Computed values

compound & theory & remark & thermochemical threshold energy at 0 K [eV] \\
\hline
the gas-phase ion-pair formation e⁻ + AlMe(NiPr2) → AlMe⁺ + NiPr2⁻ + e⁻ & PBE0-D3(BJ)//ωB97X-D3(BJ) & not checked against measurements & 9.35 \\